[r2SCAN+rVV10] polar o-ZrO2 with 6.25% of the cations replaced by In and 1.56% of the O sites left vacant as compensation, (001) thin film under -2% biaxial strain, one quasirandom Zr30In2O63 supercell: Bader charge of In (average) = 2.01 e, Bader charge of Zr (average) = 2.68 e, Bader charge of O (average) = -1.34 e
[PBEsol] SrTiO3/BaTiO3 superlattice (perovskite structure, (111) orientation), cation planes per layer: 1/1, stress: 0, space group: R3m, axes: pseudocubic, a ≤ b ≤ c (remark: not checked against measurements; omits the quantum motion that keeps real SrTiO3 non-polar): polar displacement parallel to a averaged over titanium sites = 0.078 Å, average b-axis polar displacement of titanium atoms = 0.078 Å, avg. Ti polar shift ∥ c = 0.078 Å
[rev-vdW-DF2] the reaction Mo((CH3)3CN)2(N(CH3)2)2* → Mo((CH3)3CN)2(CH3NCH2)(N(CH3)2)* + H* on Mo(110) precovered with 4.6 NH per nm², 1.75 nm² cell (remark: this method missed its lab check on clean surfaces' barriers): energy barrier for the surface reaction from the adsorbed initial state = 0.45 eV, apparent activation barrier, referenced to the gas-phase reactant = -3.06 eV, ΔETS relative to the clean surface (gas-phase reference for both) = 1.20 eV
[r2SCAN+rVV10] 5-atom palladium nucleus on α-cristobalite SiO2(101) bearing 4.9 single (non-geminal) silanols per nm², lowest-energy geometry found, no chemical reaction with the support (remark: this method missed its lab check; may include a change of the surface itself; the program warned about an electronic state; this method wrongly makes the bulk metal magnetic): excess energy per atom relative to the bulk metal = 2.04 eV
[ωB97M-V//r2SCAN+rVV10] surface-fluorinated β-Ga2O3(010), 11.6 F nm⁻², reaction Ga* + F* + SiBr4(g) → GaBr* + SiFBr3(g) at a top Ga atom (originally bonded to 3 F and 2 O), surface unit cell of 1.37 nm² (remark: not checked against measurements; the surface is metastable, as it has a lower form): energy change on ligand uptake = -1.12 eV
[HSE06] wurtzite AlN (space group P63mc), interstitial O, in its lowest form at each charge (remark: not checked against measurements): relaxation volume (charge state -2, electron reservoir at the VBM) = 10.7 Å³, ΔV_rel (q = -2, EF = EC) = -3.3 Å³, formation energy shift per percent of tensile biaxial (001) strain, q = -2, at EF = EV = -398 meV/%, dE_f/dε (uniaxial stress ∥ [100], tensile ε > 0, q = -2, EF = E_VBM) = -141 meV/%
[PBE0-D3(BJ)//ωB97X-D3(BJ)] electron-impact fragmentation of CF3OCF3 gas into the anion CF3O⁻ and the cation CF3⁺, parent molecule: bis(trifluoromethyl) ether (remark: not checked against measurements): 0 K thermochemical threshold energy = 9.08 eV
[r2SCAN with a full core hole] amorphous InGaZnO4, O atom (neighbours Ga at 1.86 Å (which has 4 O), Zn at 1.95 Å (4 O), In at 2.13 Å (6 O); 1.99 Å from the defect) at an O vacancy (charge +2; the missing O was bonded to 2 Ga and 1 Zn; nearest metals Ga at 2.1 Å, Zn at 2.2 Å, Ga at 2.6 Å, Zn at 3.0 Å and In at 3.2 Å), 1 eV broadening, energy scale calibrated to ZnO's measured peak (remark: such values missed their lab check; a learned potential made the glass): X-ray absorption onset E_onset at the O K edge (0.25 Mb criterion) = 531.72 eV, O K-edge XAS centroid (528–548 eV) = 538.38 eV, O K-edge XANES peak energy (peak 1 of 4) = 533.3 eV, O K-edge absorption peak energy (2nd of 4 peaks) = 535.6 eV, energy of the 3rd of 4 peaks in the O K-edge XAS spectrum = 539.1 eV, 4th peak energy in O K-XANES (of 4 peaks) = 541.9 eV